Computed values

With BEEF-vdW, we obtain for RbKCd2As2 (P-3m1) a computed energy band gap of 0.00 eV. With GGA-PBEsol, we obtain for W₂IrNi (Pmm2, orthorhombic) ([100] axis strained uniaxially by -3%) a mean density of states in a window of roughly ±0.2 eV centred on E_F of 0.652 states/eV per atom, an avg. Fermi velocity v_F of 4.260 10⁵ m/s, a total energy per atom referenced to zero strain of 20.81 meV/atom and a longitudinal stress in uniaxial tension (+) or compression (−) of -16.57 GPa. With GGA-PBEsol, we obtain for MgHgSnPbP4 (I-4) an elastic stiffness coefficient c44 of 34.50 GPa, a maximum zone-centre vibrational frequency of the computational cell of 362.3 cm^-1, a mixing enthalpy with respect to I-4 MgHgSn₂P₄ and I-4 MgHgPb₂P₄ of 0.606 meV/atom, an isotropic Poisson ratio (VRH) of 0.312, a longitudinal wave speed c_L in a polycrystal of 4.119 km/s and a transverse sound velocity v_t of the polycrystalline aggregate of 2.154 km/s. With vdW-DF3-opt1, we obtain for ZrPtAl (P-62m, hexagonal) a mean density of states in a window of roughly ±0.2 eV centred on E_F of 0.467 states/eV per atom. Calculations on Hf₂VAu (P4/mmm, tetragonal) (using the Ti₂VAu cell parameters) with GGA-PBEsol yield a mean density of states in a window of roughly ±0.2 eV centred on E_F of 0.887 states/eV per atom, an avg. Fermi velocity v_F of 3.797 10⁵ m/s, a Drude plasma energy ħω_p averaged over directions of 5.451 eV, a Drude plasma frequency for light polarized in the basal plane of 5.570 eV, an intraband plasma energy for polarisation parallel to the c axis of 5.205 eV and a product of resistivity and electron mean free path, averaged over directions of 7.906 10⁻¹⁶ Ω m². With MACE-MPA-0 (machine-learned potential), we obtain for InGa₅P₃Bi₃ (P3m1, trigonal) (remark: without LO-TO splitting) a top zone-centre optical mode of 318 cm^-1. With GGA-PBEsol, we obtain for CsBaCl₃ (P4/mbm, tetragonal) a mean atomic volume of 38.6 A^3/atom. Calculations on CsRbSe (P42/mmc) with GGA-PBEsol yield an elastic stiffness coefficient c13 of 9.28 GPa, an elastic stiffness coefficient c33 of 24.50 GPa, an elastic stiffness coefficient c44 of 4.56 GPa, an isotropic Poisson ratio (VRH) of 0.326, a longitudinal wave speed c_L in a polycrystal of 2.457 km/s and a transverse sound velocity v_t of the polycrystalline aggregate of 1.249 km/s. With HSE, we obtain for MgZrCuAg (F-43m, cubic) a bulk elastic modulus of 98 GPa. Calculations on Ca₄TeSF₄ (C2/m, monoclinic) with PBEsol+D3 yield a computed energy band gap of 2.20 eV. Calculations on Heusler MgNi₂In with LAK yield a mean density of states in a window of roughly ±0.2 eV centred on E_F of 0.650 states/eV per atom and an avg. Fermi velocity v_F of 5.221 10⁵ m/s. With GGA-PBEsol, we obtain for CuGaW₂O₆ (R3, rhombohedral) ((0001) in-plane biaxial strain of +1.6%) (remark: without LO-TO splitting) a top zone-centre optical mode of 628 cm^-1.